DFT results

## monoclinic Hf2V2C3N (#12)
GGA-PBEsol results
volume: 10.3 Å³/atom

## trigonal Na2ThAs2 (#164)
HSE results
volume: 26.3 Å³/atom